In4Se in I4/m, (210) surface by r2SCAN+rVV10 -> γ_surf 0.46 J/m²
AgGaO2 in Pna21, (320) surface by r2SCAN meta-GGA (remark: may be polar) -> γ_surf 1.02 J/m²
cubic PbHfO3, (2 1 0) surface plane by r2SCAN meta-GGA (remark: perhaps lowered by a distortion) -> γ_surf 1.04 J/m²
LiSrTa2O6F in #74, (0 1 1) surface plane by r2SCAN meta-GGA (remark: may be polar) -> γ_surf 2.23 J/m²
Ca8N5 in F-43m, (111) surface by r2SCAN meta-GGA -> γ_surf 0.82 J/m²
Y3ZrO in P4/mmm, (001) surface by r2SCAN+rVV10 -> γ_surf 1.27 J/m²
Li2PdIn in F-43m, (111) surface by DFT (PBEsol) -> γ_surf 0.83 J/m²
CaFe3O5 in #63, (1 3 2) surface plane by r2SCAN meta-GGA -> γ_surf 0.99 J/m²
FeCo5Al4 in #166, (0001) surface plane by r2SCAN meta-GGA -> γ_surf 2.51 J/m²
Ag3Pb2Cl7 in #36, (3 1 0) surface plane by r2SCAN+rVV10 -> γ_surf 0.31 J/m²
NaCaMgFeSi4O12 in #5, (1 1 0) surface plane by r2SCAN+U -> γ_surf 0.99 J/m²
BeCr2O4 in Pnma, (201) surface by r2SCAN+U -> γ_surf 2.03 J/m²